Simulation summary

1. Fe1 I1 K2 O6 (space group Fm3̄m): PBEsol+DMFT (remark: not the ground state) largest screened d-shell local moment in the paramagnetic phase 4.664 μB, largest instantaneous d-electron local moment 4.698 μB
2. MgCd2STe2 (space group Imm2), (010) surface, 19.9 Å film: r2SCAN+D4+SOC conduction band minimum below the vacuum level 3.96 eV